DFT results

compound & symmetry & case & theory & result \\
\hline
intermetallic Ru2Co5Ni3 & P3m1 & Fe_Co center (next to 9 Co and 3 Ru), doped with 20% iron & HSEsol & near-Fermi-level density of states (DOS, window half-width ≈ 0.4 eV) 0.548 states/eV per atom; DOS spin polarization near EF -41.36 %; largest local magnetic moment (spin contribution) 3.263 μ_B \\
Hf5Te4 & I4/m & Mo substituting for Hf (12-fold site), 20% Mo & DFT (PBEsol) & near-Fermi-level density of states (DOS, window half-width ≈ 0.4 eV) 0.490 states/eV per atom \\
Mo & Im-3m & Sr substituting for Mo, 1.85% Sr & HISS & near-Fermi-level density of states (DOS, window half-width ≈ 0.4 eV) 0.433 states/eV per atom \\
Nb6MoRu & Pm-3 & - & DFT-LDA & near-Fermi-level density of states (DOS, window half-width ≈ 0.4 eV) 1.012 states/eV per atom \\
Ta7NbC8 & P2/m & - & r²SCAN-L & near-Fermi-level density of states (DOS, window half-width ≈ 0.4 eV) 0.313 states/eV per atom \\
cobalt nickel silicide CoNi3Si4 & R3 & - & DFT (PBEsol) & near-Fermi-level density of states (DOS, window half-width ≈ 0.4 eV) 0.317 states/eV per atom \\
Pd4Ag3Cu & C2/m & Cd substituting for Pd, 1 in 16 & DFT (PBEsol) & near-Fermi-level density of states (DOS, window half-width ≈ 0.4 eV) 0.561 states/eV per atom \\
TaW3S3Se5 & Pm & - & r²SCAN-L & near-Fermi-level density of states (DOS, window half-width ≈ 0.4 eV) 0.297 states/eV per atom \\